At the r²SCAN+D3(BJ) level, rhombohedral C₃H₁₂AlN (R3m) (under biaxial strain of +3.6% in the (11-20) plane, other dimensions fixed) (remark: doubtful) shows a hole mass (harmonic mean over directions) of 3.748 m_e.
At the DFT-LDA level, MgHg2S3 (Cm) (Cm order) shows a hole mass (harmonic mean over directions) of 0.197 m_e.
At the rev-vdW-DF2 level, rhombohedral Sc₂GeCl₂ (R-3m) (keeping the Y₂GeCl₂ lattice) shows a hole mass (harmonic mean over directions) of 0.542 m_e.
According to r2SCAN meta-GGA, rhombohedral CeNF (R-3m) has a hole mass (harmonic mean over directions) of 1.472 m_e, a shear modulus (Hill average) of 63.00 GPa, a Young's modulus (Hill average) of 163.7 GPa, an elastic constant C11 of 222.7 GPa and an elastic constant C12 of 99.31 GPa.